DFT results

* SiO₂(101) (α-cristobalite, 4.9 single silanols/nm²), reaction Zn-O-H* + InMe3 → Zn-O-InMe2* + CH4 (next cycle's ligand exchange; following O-H* + ZnMe2 → O-ZnMe* + CH4 and then O-ZnMe* + H2O → O-Zn(OH)* + CH4; the grafted Zn is bonded to one O and one OH of the surface), lateral cell size 1.63 nm²: r²SCAN+rVV10 (remark: this method missed its lab check on barriers; a lower path may exist; other bonds change too) E_a,rev (from adsorbed products) 1.65 eV
* Si₀.₅Ge₀.₅(100)-2×1 capped with one F per dimer atom, etch step F(g) → F (on the site's own Si), with the surface's Si-Si parted (the first reaction of F• near the Si-Ge dimer bond of (*GeF)(*Si)2SiF), r(Si–F) 1.59 Å, r(Si–Si) 2.35 and 2.36 Å, r(Si–Ge) 2.47 Å in the initial state, 1.22 nm² cell: RPBE//r²SCAN+rVV10 (remark: r2SCAN+rVV10 missed its lab check on barriers; a barrierless path may exist; a lower path may exist; another bond may react more easily; its electronic state is in doubt; one random arrangement of the alloy; semilocal DFT tends to lower or remove radicals' barriers; the etchant has already bound at the start; the saddle covers only part of the step; the saddle may be that of another motion) reverse barrier from an intermediate 0.68 eV
* GaN(10-10), with one F on each top Ga and one H on each top N, etch step *GaF + *N + HF(g) + HF(g) → *GaF-F + *N-H + HF(g) (HF splitting its H-F bond over GaF and N, with a second HF as the proton's relay), 0.99 nm² cell: r²SCAN+rVV10 (remark: not checked against measurements; a higher saddle may lie on the way; a lower path may exist; the molecule first splits at other atoms; the saddle covers only a later part of the step; the saddle covers only part of the step) reverse barrier from an intermediate 1.01 eV
* an In dangling bond (backed by two As and one O) near the interface of HfO2 on In-terminated InAs(001), 0.3 Å into the InAs from interface 1, the upper cation-terminated (001) face of InAs against HfO2, total charge +1, reaction: In-H → bare In + H in a nearby bond: HISS (remark: one path at one site in one model; the bonds that change differ from those named; an end point may not be fully relaxed; not checked against measurements) reverse reaction barrier 0.33 eV
* clean Si(001)-(2×1) surface, reaction InCl3(g) → InCl2* + Cl* (dissociative adsorption; the two halves go to neighbouring atoms of two dimers in one row) at whichever two nearby dimer atoms give the lowest path (bare Si and bare Si), lateral cell area of 2.36 nm²: HSE06-D3(BJ)//r²SCAN+rVV10 (remark: r2SCAN+rVV10 missed its lab check on barriers; a barrierless path may exist; a higher saddle may lie on the way; a lower path may exist; a state with two lone dangling bonds may have a lower, spin-polarized form; its electronic state is in doubt; other bonds change too; the saddle covers only a later part of the step; the saddle covers only part of the step; the saddle may be that of another motion) activation energy of the reverse reaction 0.33 eV
* clean Ge(001)-(2×1) surface, reaction SiH3CH3(g) → SiH2CH3* + H* (dissociative adsorption; SiH2CH3 goes to the Ge atom and H to the B atom) at the two atoms of one dimer (bare Ge and bare B), lateral cell area of 2.56 nm²: rev-vdW-DF2//r²SCAN+rVV10 (remark: r2SCAN+rVV10 missed its lab check on barriers; a barrierless path may exist; a higher saddle may lie on the way; a lower path may exist; the saddle covers only a later part of the step; the saddle covers only part of the step; the saddle may be that of another motion) activation energy of the reverse reaction 1.06 eV
* O vacancy near the interface of an amorphous HfO₂ layer on a MoS₂ monolayer, 1.6 Å into the amorphous HfO2 from interface 2, total charge 0, reaction: the O vacancy + H2 → 2 H on its cations: r²SCAN+rVV10 (remark: one path at one site in one model; a lower spin state wasn't relaxed; not checked against measurements) reverse reaction barrier 0.63 eV
* bare monoclinic HfO2(-111), reaction Hf(NEtMe)4 → Hf(NEtMe)3* + NEtMe* (dissociative adsorption), 1.31 nm² cell: r²SCAN+rVV10 (remark: this method missed its lab check on barriers; a higher saddle may lie on the way; a lower path may exist; crowded by its periodic images; the saddle covers only a later part of the step; the saddle covers only part of the step) activation energy of the reverse reaction 0.57 eV
* oxygen vacancy (V_O) close to the interface between amorphous HfO₂ and amorphous InGaZn₄O₇, 0.2 Å into the amorphous HfO2 from interface 1, total charge +2, reaction: H in the O vacancy + H on a nearby anion → the vacancy + H2: HISS (remark: one path at one site in one model; the vacancy has moved by the end; may include a change elsewhere in the stack; not checked against measurements) reverse reaction barrier 1.40 eV, energy of the final state relative to the initial state -0.26 eV
* clean InAs(111)B(2×2) slab, reaction PH3(g) → PH2* + H* (dissociative adsorption) at two atoms of one trimer (bare As and bare As), lateral cell area of 1.92 nm²: HSE06-D3(BJ)//r²SCAN+rVV10 (remark: r2SCAN+rVV10 missed its lab check on barriers; other bonds change too) activation energy of the reverse reaction 0.67 eV
* H/Ge(001)-(2×1), H-covered everywhere but the reaction site, reaction GeCl3* + H* → GeCl2* + HCl(g) (elimination from an adsorbed fragment; the group's Cl leaves with the other site's H) at neighbouring atoms of two dimers in one row (Ge-GeCl3 and Ge-H), lateral cell area of 2.56 nm²: RPBE//r²SCAN+rVV10 (remark: not checked against measurements; its electronic state is in doubt; the path's product lies well above the lowest) activation energy of the reverse reaction starting from the adsorbed products -0.08 eV
* near-interface Si dangling bond with three O back-bonds at SiO₂/Si(110), 4.3 Å into the amorphous SiO2 from interface 2, total charge 0, reaction: Si-H + HCl → Si-Cl + H2: r²SCAN+rVV10 (remark: one path at one site in one model; not checked against measurements) reverse reaction barrier 2.50 eV
* Ru(101̄0) + 1.1 F nm⁻² (terrace), etch step *RuO2F + *F → RuO2F2(g) (the Ru is an adatom, and takes F from the terrace), A = 0.92 nm² per surface cell: RPBE//r²SCAN+rVV10 (remark: not checked against measurements; a higher saddle may lie on the way; its electronic state is in doubt; r2SCAN+rVV10's magnetism here may be an artefact) E_a,rev (from the adsorbed products) 0.15 eV
* Al₂O₃(0001) (α phase) with a hydroxylated surface of 5.1 terminal and 5.1 bridging OH per square nanometre, etch step *Al + *OH + HI(g) → *Al-I + H2O(g) (HI turning OH into H2O), 1.37 nm² slab model: rev-vdW-DF2//r²SCAN+rVV10 (remark: not checked against measurements; a higher saddle may lie on the way; the saddle covers only a later part of the step; the saddle covers only part of the step; the saddle may be that of another motion) reverse barrier height measured from the adsorbed product state 0.22 eV
* O vacancy near the interface of an amorphous SiO₂ layer on a MoS₂ monolayer, 4.5 Å into the amorphous SiO2 from interface 1, total charge 0, reaction: Si-Si + H2O → Si-OH + H-Si: HISS (remark: one path at one site in one model; may include a change elsewhere in the stack; the products have a lower arrangement; not checked against measurements) reverse reaction barrier 3.13 eV
* SiO₂ on pseudomorphic Si₀.₇₅Ge₀.₂₅(001) with the in-plane lattice constant of Si, Si dangling bond (backed by two Si and one Ge, a centre of the Pb family) near the interface, 0.9 Å into the Si0.75Ge0.25 from interface 1, total charge 0, reaction: Si-F + H2O → Si-OH + HF: HISS (remark: one path at one site in one model; not checked against measurements) reverse reaction barrier 1.05 eV
* bare β-Si3N4(10-10), etch step HCl(g) → Cl (on 1 Si) + H (on 1 N) (HCl splitting its H-Cl bond, starting over Si and N), 1.32 nm² cell: r²SCAN+rVV10 (remark: not checked against measurements; a barrierless path may exist) reverse barrier height 3.67 eV
* biaxially strained (+3.0%) clean Si(001)-(2×1), reaction Al (second layer) + Si (top layer) → Al (top layer) + Si (second layer) (direct exchange between the top two layers; the two bonded atoms swap places directly, with no adatom or vacancy to help), lateral cell area of 2.51 nm²: RPBE//r²SCAN+rVV10 (remark: not checked against measurements; a bare dimer is flat rather than buckled in some state; its electronic state is in doubt; on this stretched face a flat dimer may be lower) reverse activation energy, taken as the largest rise from a minimum to a saddle point 1.90 eV
* a C dangling bond (backed by three Si) near the interface of SiO2 on the polar faces of 4H-SiC, 0.8 Å into the 4H-SiC from interface 2, the C face, (000-1), of 4H-SiC against SiO2, total charge 0, reaction: C• + H2S → C-SH + H: HISS (remark: one path at one site in one model; the bonds that change differ from those named; the end is hardly a minimum; not checked against measurements) reverse reaction barrier 0.06 eV, energy of the final state relative to the initial state 2.28 eV
* threefold-coordinated Ga with a dangling bond, bonded to two As and one O, near the interface of Al₂O₃ on the Ga-terminated GaAs(001) surface, 0.8 Å into the GaAs from interface 1, the upper cation-terminated (001) face of GaAs against Al2O3, total charge 0, reaction: among the atoms of Ga-H + HF, a step that breaks Ga-H, Al-O, Al-O, O-Al and F-H and forms Ga-O, O-Al, O-Al, Al-F, Al-F, Al-O, Al-O and H-H: RPBE (remark: one path at one site in one model; a more direct path may be much lower; the products have a lower arrangement; not checked against measurements) reverse reaction barrier 1.25 eV
* Si dangling bond back-bonded to three Si atoms near the HfSiO₄/Si(001) interface, 0.6 Å into the Si from interface 1, the upper (001) face of Si against HfSiO4, total charge +1, reaction: Si-H → bare Si + H in a nearby bond: DFT-r2SCAN (remark: one path at one site in one model; the same calculation in HSE06 missed its lab check) reverse reaction barrier 0.88 eV
* Si dangling bond (backed by two N and one O) near the interface of SiO2 on Si3N4, 0.7 Å into the amorphous Si3N4 from interface 2, total charge +1, reaction: Si-H → bare Si + H on a nearby anion: HISS (remark: one path at one site in one model; not checked against measurements) reverse reaction barrier 2.58 eV
* threefold-coordinated Ga atom with one dangling bond and three As neighbours, near the interface between Al₂O₃ and In₀.₅Ga₀.₅As(110), 1.2 Å into the In0.5Ga0.5As from interface 1, the upper (110) face of In0.5Ga0.5As against Al2O3, total charge +1, reaction: Ga-H → bare Ga + H in a nearby bond: DFT-r2SCAN (remark: one path at one site in one model; the bonds that change differ from those named; not checked against measurements) reverse reaction barrier 0.21 eV
* Si dangling bond back-bonded to three Si atoms near the HfO₂/Si(001) interface, 0.7 Å into the Si from interface 2, the lower (001) face of Si against HfO2, total charge 0, reaction: Si• + H2O → Si-OH + H: r²SCAN+rVV10 (remark: one path at one site in one model; the bonds that change differ from those named; the released atom ends up bonded, not free; only one step of a longer route, starting from an intermediate; not checked against measurements) reverse reaction barrier 1.66 eV